Computed values

According to r²SCAN, As2B5Bi2Sb (R3m) (+1% biaxial strain in the (0001) plane) has a strain normal to the (0001) plane of -0.254 %.
According to DFT-LDA, Br2CaCl2Rb2 (I4/mmm) has a calculated smallest direct gap of 4.154 eV.
According to r²SCAN, S3Te4Zn7 (Imm2) (+3% shear strain between [001] and [100]) has an energy relative to the unstrained cell of 2.620 meV/atom and a shear stress of 1.144 GPa.
According to PBEsol+U, BeSe2Te3Zn4 (Cm) has a calculated band gap of 1.36 eV.